Simulation summary

formula & symmetry & method & result \\
\hline
CaRhGaGe2 & I-4m2 & r2SCAN meta-GGA & ε$_2$ at 3 eV excluding the intraband (Drude) term 13; ε$_2$ at 5 eV excluding the intraband (Drude) term 9.3 \\
Mg$_2$In$_5$ & I4/mmm & r2SCAN meta-GGA & ε$_2$ at 3 eV excluding the intraband (Drude) term 12; ε$_2$ at 5 eV excluding the intraband (Drude) term 1.9 \\
Cu3Au8Zn2 & Cmmm & r2SCAN meta-GGA & ε$_2$ at 0.5 eV excluding the intraband (Drude) term 88; ε$_2$ at 0.75 eV excluding the intraband (Drude) term 51; ε$_2$ at 1 eV excluding the intraband (Drude) term 34; ε$_2$ at 1.25 eV excluding the intraband (Drude) term 29; ε$_2$ at 1.5 eV excluding the intraband (Drude) term 17; ε$_2$ at 2 eV excluding the intraband (Drude) term 7.9 \\
SrPd$_3$As$_2$ & C2/m & r2SCAN meta-GGA & ε$_2$ at 0.5 eV excluding the intraband (Drude) term 75; ε$_2$ at 0.75 eV excluding the intraband (Drude) term 50; ε$_2$ at 1 eV excluding the intraband (Drude) term 37; ε$_2$ at 1.25 eV excluding the intraband (Drude) term 26; ε$_2$ at 1.5 eV excluding the intraband (Drude) term 15; ε$_2$ at 2 eV excluding the intraband (Drude) term 9.0 \\
Ag$_4$Al$_7$ & C2/m & r2SCAN meta-GGA & ε$_2$ at 3 eV excluding the intraband (Drude) term 12; ε$_2$ at 5 eV excluding the intraband (Drude) term 2.5 \\
La$_2$Ni$_3$PdGa$_4$ & P-4m2 & r2SCAN meta-GGA & ε$_2$ at 0.5 eV excluding the intraband (Drude) term 93; ε$_2$ at 0.75 eV excluding the intraband (Drude) term 55; ε$_2$ at 1 eV excluding the intraband (Drude) term 35; ε$_2$ at 1.25 eV excluding the intraband (Drude) term 22; ε$_2$ at 1.5 eV excluding the intraband (Drude) term 17; ε$_2$ at 2 eV excluding the intraband (Drude) term 16 \\
Ba$_2$RhPd$_3$Sb$_4$ & P-4m2 & r2SCAN meta-GGA & ε$_2$ at 3 eV excluding the intraband (Drude) term 7.5; ε$_2$ at 5 eV excluding the intraband (Drude) term 8.0 \\
Y8Ge3BiTe4 & R-3m & r²SCAN+rVV10 & ε$_2$ at 3 eV excluding the intraband (Drude) term 8.1; ε$_2$ at 5 eV excluding the intraband (Drude) term 10 \\
Y$_2$Pd$_3$CuSn$_4$ & P-4m2 & r2SCAN meta-GGA & ε$_2$ at 3 eV excluding the intraband (Drude) term 11; ε$_2$ at 5 eV excluding the intraband (Drude) term 7.6 \\
La4Pt2O & I4/mmm & r2SCAN meta-GGA & ε$_2$ at 3 eV excluding the intraband (Drude) term 8.3; ε$_2$ at 5 eV excluding the intraband (Drude) term 6.7 \\
Mn6Sn2CN & P4/mmm & r2SCAN meta-GGA & ε$_2$ at 3 eV excluding the intraband (Drude) term 13; ε$_2$ at 5 eV excluding the intraband (Drude) term 8.3 \\
La$_3$Cu$_2$Ag$_2$ & C2/m & r2SCAN meta-GGA & ε$_2$ at 0.5 eV excluding the intraband (Drude) term 89; ε$_2$ at 0.75 eV excluding the intraband (Drude) term 64; ε$_2$ at 1 eV excluding the intraband (Drude) term 46; ε$_2$ at 1.25 eV excluding the intraband (Drude) term 30; ε$_2$ at 1.5 eV excluding the intraband (Drude) term 22; ε$_2$ at 2 eV excluding the intraband (Drude) term 9.7 \\
Sc$_4$CuC$_2$Sb & P-6m2 & r2SCAN meta-GGA & ε$_2$ at 3 eV excluding the intraband (Drude) term 10; ε$_2$ at 5 eV excluding the intraband (Drude) term 6.4 \\
TiRh3Ga2 & Cmmm & r2SCAN meta-GGA & ε$_2$ at 0.5 eV excluding the intraband (Drude) term 30; ε$_2$ at 0.75 eV excluding the intraband (Drude) term 21; ε$_2$ at 1 eV excluding the intraband (Drude) term 22; ε$_2$ at 1.25 eV excluding the intraband (Drude) term 16; ε$_2$ at 1.5 eV excluding the intraband (Drude) term 17; ε$_2$ at 2 eV excluding the intraband (Drude) term 18 \\
Y$_5$As$_4$S & I4/m & r2SCAN meta-GGA & ε$_2$ at 0.5 eV excluding the intraband (Drude) term 1.8; ε$_2$ at 0.75 eV excluding the intraband (Drude) term 0.70; ε$_2$ at 1 eV excluding the intraband (Drude) term 0.40; ε$_2$ at 1.25 eV excluding the intraband (Drude) term 0.18; ε$_2$ at 1.5 eV excluding the intraband (Drude) term 0.54; ε$_2$ at 2 eV excluding the intraband (Drude) term 6.2 \\
YbCr$_2$Al$_{20}$ & Fd-3m & r2SCAN meta-GGA & ε$_2$ at 3 eV excluding the intraband (Drude) term 22; ε$_2$ at 5 eV excluding the intraband (Drude) term 6.3 \\
Y$_2$Ni$_3$Cu & P6$_3$/mmc & r2SCAN meta-GGA & ε$_2$ at 0.5 eV excluding the intraband (Drude) term 68; ε$_2$ at 0.75 eV excluding the intraband (Drude) term 75; ε$_2$ at 1 eV excluding the intraband (Drude) term 41; ε$_2$ at 1.25 eV excluding the intraband (Drude) term 32; ε$_2$ at 1.5 eV excluding the intraband (Drude) term 32; ε$_2$ at 2 eV excluding the intraband (Drude) term 25 \\
Y$_4$IrAl & F-43m & r2SCAN meta-GGA & ε$_2$ at 0.5 eV excluding the intraband (Drude) term 87; ε$_2$ at 0.75 eV excluding the intraband (Drude) term 47; ε$_2$ at 1 eV excluding the intraband (Drude) term 41; ε$_2$ at 1.25 eV excluding the intraband (Drude) term 32; ε$_2$ at 1.5 eV excluding the intraband (Drude) term 21; ε$_2$ at 2 eV excluding the intraband (Drude) term 16 \\
Ba$_4$SrSn$_3$O$_{12}$ & Im-3m & r2SCAN meta-GGA & ε$_2$ at 0.5 eV excluding the intraband (Drude) term 7.2; ε$_2$ at 0.75 eV excluding the intraband (Drude) term 3.1; ε$_2$ at 1 eV excluding the intraband (Drude) term 1.3; ε$_2$ at 1.25 eV excluding the intraband (Drude) term 0.82; ε$_2$ at 1.5 eV excluding the intraband (Drude) term 0.86; ε$_2$ at 2 eV excluding the intraband (Drude) term 0.44 \\
Sc$_2$Mg$_6$Zr & P6/mmm & r2SCAN meta-GGA & ε$_2$ at 0.5 eV excluding the intraband (Drude) term 60; ε$_2$ at 0.75 eV excluding the intraband (Drude) term 46; ε$_2$ at 1 eV excluding the intraband (Drude) term 31; ε$_2$ at 1.25 eV excluding the intraband (Drude) term 26; ε$_2$ at 1.5 eV excluding the intraband (Drude) term 22; ε$_2$ at 2 eV excluding the intraband (Drude) term 14 \\
Zr3In3Al2 & P-62m & r2SCAN meta-GGA & ε$_2$ at 3 eV excluding the intraband (Drude) term 17; ε$_2$ at 5 eV excluding the intraband (Drude) term 10 \\
Ba$_2$SrPd$_4$Sb$_3$ & P-4m2 & r²SCAN+rVV10 & ε$_2$ at 3 eV excluding the intraband (Drude) term 10; ε$_2$ at 5 eV excluding the intraband (Drude) term 6.9 \\
CaIrGa$_3$ & I4mm & r2SCAN meta-GGA & ε$_2$ at 0.5 eV excluding the intraband (Drude) term 47; ε$_2$ at 0.75 eV excluding the intraband (Drude) term 41; ε$_2$ at 1 eV excluding the intraband (Drude) term 36; ε$_2$ at 1.25 eV excluding the intraband (Drude) term 39; ε$_2$ at 1.5 eV excluding the intraband (Drude) term 31; ε$_2$ at 2 eV excluding the intraband (Drude) term 16 \\
TaRu$_3$ & P6$_3$/mmc & r2SCAN meta-GGA & ε$_2$ at 0.5 eV excluding the intraband (Drude) term 92; ε$_2$ at 0.75 eV excluding the intraband (Drude) term 68; ε$_2$ at 1 eV excluding the intraband (Drude) term 52; ε$_2$ at 1.25 eV excluding the intraband (Drude) term 45; ε$_2$ at 1.5 eV excluding the intraband (Drude) term 44; ε$_2$ at 2 eV excluding the intraband (Drude) term 36 \\
Pt$_2$CuZn$_4$ & P2$_1$/c & r2SCAN meta-GGA & ε$_2$ at 3 eV excluding the intraband (Drude) term 11; ε$_2$ at 5 eV excluding the intraband (Drude) term 6.3 \\
Y$_3$O$_2$N & Pnma & r2SCAN meta-GGA & ε$_2$ at 3 eV excluding the intraband (Drude) term 0.50; ε$_2$ at 5 eV excluding the intraband (Drude) term 2.2 \\
Zn$_6$Ga$_8$Al & P-31m & r2SCAN meta-GGA & ε$_2$ at 3 eV excluding the intraband (Drude) term 8.7; ε$_2$ at 5 eV excluding the intraband (Drude) term 1.8 \\
ScMg$_2$Zn$_9$ & R-3m & r2SCAN meta-GGA & ε$_2$ at 3 eV excluding the intraband (Drude) term 21; ε$_2$ at 5 eV excluding the intraband (Drude) term 4.0 \\
Fe$_4$Al$_3$ & I4/mmm & r2SCAN meta-GGA & ε$_2$ at 3 eV excluding the intraband (Drude) term 15; ε$_2$ at 5 eV excluding the intraband (Drude) term 8.4 \\
ZrIr3B2 & P6/mmm & r2SCAN meta-GGA & ε$_2$ at 0.5 eV excluding the intraband (Drude) term 53; ε$_2$ at 0.75 eV excluding the intraband (Drude) term 29; ε$_2$ at 1 eV excluding the intraband (Drude) term 19; ε$_2$ at 1.25 eV excluding the intraband (Drude) term 24; ε$_2$ at 1.5 eV excluding the intraband (Drude) term 17; ε$_2$ at 2 eV excluding the intraband (Drude) term 19 \\
RhIrPdPt & R3m & r2SCAN meta-GGA & ε$_2$ at 3 eV excluding the intraband (Drude) term 17; ε$_2$ at 5 eV excluding the intraband (Drude) term 4.7 \\
Ca$_2$Mg & I4/mmm & r2SCAN meta-GGA & ε$_2$ at 0.5 eV excluding the intraband (Drude) term 38; ε$_2$ at 0.75 eV excluding the intraband (Drude) term 25; ε$_2$ at 1 eV excluding the intraband (Drude) term 21; ε$_2$ at 1.25 eV excluding the intraband (Drude) term 12; ε$_2$ at 1.5 eV excluding the intraband (Drude) term 7.1; ε$_2$ at 2 eV excluding the intraband (Drude) term 3.9 \\